With r²SCAN+rVV10, we obtain for a zero-bias MIM junction of FE Hf₀.₅Zr₀.₅O₂(111) (Pca2_1) with Ru(0001) on both sides (6 cation planes thick, ordered alloy, hcp Ru strained to fit the film, abrupt single-domain model, polarization counted from cubic fluorite, with Nb in place of all the outermost cations and 1/2 O added for each outermost cation at its top interface, polarized away from the top interface, planes counted from the interface that the polarization points away from) (remark: not checked against measurements) an out-of-plane polar cation-anion offset in cation plane 1 of 0.04 Å, an out-of-plane polar cation-anion offset in cation plane 2 of 0.18 Å, an out-of-plane polar cation-anion offset in cation plane 3 of 0.19 Å, an out-of-plane polar cation-anion offset in cation plane 4 of 0.20 Å, an out-of-plane polar cation-anion offset in cation plane 5 of 0.19 Å and an out-of-plane polar cation-anion offset in cation plane 6 of 0.24 Å.